DFT results

monochlorosilane (Cmc2₁) | HSE06 hybrid DFT | theoretical min. direct gap 6.84 eV
KPS₃ (R3m) | DD-r2SCANH | theoretical band gap Eg 4.67 eV
EuNbO3 (Imma) | r2SCAN meta-GGA | shear elastic modulus 61 GPa | modulus of elasticity 164 GPa
YbCrTeO₆ (P2₁2₁2) | r2SCAN+U | theoretical band gap Eg 0.75 eV